Al5C3N (space group P63mc, no. 186) | r2SCAN | electron eff. mass (ab plane): 0.29 m_e | electron effective mass me* along the c direction: 0.81 m_e
KMgAlF6 (space group Imma) | r2SCAN | electron effective mass along a: 0.58 m_e | electron effective mass me* along the c direction: 0.59 m_e | b-axis electron effective mass: 0.59 m_e
Ba4US6 (space group R-3c, no. 167) | r2SCAN+rVV10 | electron eff. mass (ab plane): 3.6 m_e | electron effective mass me* along the c direction: 4.7 m_e
KSbS3 (space group P21) | r2SCAN+rVV10 | effective mass mn* for electrons 21° away from the a axis: 0.46 m_e | b-axis electron effective mass: 1.1 m_e | electron effective mass me* at 9° to [101]: 1.1 m_e
RbPb2IO6 (space group P21/c, no. 14) | r2SCAN | b-axis electron effective mass: 0.62 m_e | electron effective mass me* at 2° from the (001) normal: 0.98 m_e | effective mass mn* for electrons 2° away from the a axis: 4.6 m_e
La3YSe6 (space group R-3, no. 148) | r2SCAN+rVV10 | electron eff. mass (ab plane): 3.3 m_e | electron effective mass me* along the c direction: 2.2 m_e
NaGa(SeO3)2 (space group Pnma) | r2SCAN | b-axis electron effective mass: 0.48 m_e | electron effective mass me* along the c direction: 0.78 m_e | electron effective mass along a: 1.5 m_e
LiTiO2 (space group Fddd, no. 70) | r2SCAN+U | electron effective mass along a: 0.55 m_e | b-axis electron effective mass: 0.58 m_e | electron effective mass me* along the c direction: 3.0 m_e